Computed values

three-coordinated Si defect (2 × N, 1 × O neighbors) near the interface of Si(001) with Si2N2O, 3.5 Å into the amorphous Si2N2O from interface 1, total charge 0, reaction: Si• + HCl → Si-Cl + H | RPBE (remark: one path at one site in one model; an end point may not be fully relaxed; not checked against measurements) | ΔE_rxn (separated reactants → separated products): 1.68 eV
In DB (neighbors: 2 P, 1 O) near the Al2O3/InP(001) interface (In-terminated InP), 0.4 Å into the InP from interface 2, the lower cation-terminated (001) face of InP against Al2O3, total charge 0, reaction: In• + H2 → In-H + H | RPBE (remark: one path at one site in one model; the released atom ends up bonded, not free; may include a change elsewhere in the stack; not checked against measurements) | ΔE_rxn (separated reactants → separated products): 2.18 eV
an N dangling bond (backed by two Si) near the interface of Si3N4 on the polar faces of Al0.25Ga0.75N, 3.3 Å into the amorphous Si3N4 from interface 2, the N face, (000-1), of Al0.25Ga0.75N against Si3N4, total charge 0, reaction: N• + H2 → N-H + H | LC-ωPBE (remark: one path at one site in one model; the released atom ends up bonded, not free; an end point may not be fully relaxed; not checked against measurements) | ΔE_rxn (separated reactants → separated products): -0.04 eV
As atom with a dangling bond and two back bonds to Ga near the boundary between Al2O3 and As-terminated (001) GaAs, 0.7 Å into the GaAs from interface 1, the upper As-terminated (001) face of GaAs against Al2O3, total charge 0, reaction: among the atoms of As• + HF, a step that breaks As-As, O-Al and F-H and forms As-H, As-As and Al-F | r2SCAN+rVV10 (remark: one path at one site in one model; may include a change elsewhere in the stack; not checked against measurements) | ΔE_rxn (separated reactants → separated products): -0.08 eV
a Ge dangling bond (backed by three O) near the interface of GeO2 on Ge(001), 3.7 Å into the amorphous GeO2 from interface 2, total charge 0, reaction: Ge• + HCl → Ge-Cl + H | HSE06 hybrid DFT (remark: one path at one site in one model; the released atom ends up bonded, not free; an end point may not be fully relaxed; not checked against measurements) | ΔE_rxn (separated reactants → separated products): 1.19 eV
three-Ga-backed N dangling-bond trap near Si3N4 on polar-face GaN, 0.8 Å into the GaN from interface 2, the N face, (000-1), of GaN against Si3N4, total charge 0, reaction: N• + H2 → N-H + H | RPBE (remark: one path at one site in one model; the released atom ends up bonded, not free; not checked against measurements) | ΔE_rxn (separated reactants → separated products): 0.05 eV